Simulation summary

formula; system; theory; remark; transition-state energy (relative to the separated reactants) [eV]; activation barrier (from the adsorbed state) [eV]; shift of the transition-state energy by the inhibitor (inhibited less uninhibited surface, each at its best site) [eV]; reaction energy (from the separated reactants to the adsorbed products) [eV]; reaction energy (from the separated reactants to the separated products) [eV]
amorphous SiO2 with 4.1 OH/nm²; "reaction O-H* + Al(iBu)3 → O-Al(iBu)2* + isobutane (Al(iBu)3 = triisobutylaluminium) at a full inhibitor layer of (dimethylamino)trimethylsilane (bound by SiMe3(NMe2) + H* → SiC3H9* + C2H7N; 2.8 per nm²), less one molecule per cell,, supercell area of 1.45 nm²"; HSE06-D3(BJ)//r2SCAN+rVV10; "not checked against measurements; one patch of a glass that a learned potential made; the slab has a lower form"; -0.40; 0.71; 0.71; -2.78; -2.37